{"compound": "tetragonal BaCu8P4 (barium copper phosphide)", "space_group": "I4/m", "system": "r2SCAN structure", "method": "DFT-r2SCAN", "mean Fermi velocity vF [×10⁵ m/s]": 4.99}
{"compound": "cobalt-doped penta-PdSe2 monolayer, cobalt on the palladium site, free-standing", "method": "DFT-HSE06", "remark": "a hybrid suits the metal reservoir poorly; a lower bound, as the guest's own compounds aren't counted; not checked against measurements", "zero-charge defect formation energy, selenium-rich growth conditions, bulk hcp Co as reference phase [eV]": -0.79, "zero-charge defect formation energy, palladium-rich growth conditions, bulk hcp Co as reference phase [eV]": 0.51}
{"compound": "amorphous In-Ga-Zn oxide (In:Ga:Zn = 2:1:2)", "system": "O atom (bonded to 3 In and 1 Zn; 3.39 Å from the defect) at an O vacancy (charge +2; the missing O was bonded to 2 In, 1 Ga and 1 Zn; nearest metals Ga at 2.1 Å, Zn at 2.4 Å, In at 2.4 Å, In at 2.6 Å and Ga at 3.2 Å)", "method": "LAK on r2SCAN geometries", "remark": "such values missed their lab check; a learned potential made the glass", "C_Q(¹⁷O) [MHz]": 1.07}
{"compound": "SiH3CH3 adsorbate on NiSi2(111), Si-terminated", "method": "detailed balance with unit sticking on optB88-vdW//rev-vdW-DF2", "remark": "the same calculation in rev-vdW-DF2 missed its lab check on binding energies", "log10 of the thermal desorption rate constant k_des in s⁻¹ at 200 °C": 11.6, "log10 of the thermal desorption rate constant k_des in s⁻¹ at 300 °C": 12.0, "log10 of the thermal desorption rate constant k_des in s⁻¹ at 400 °C": 12.3}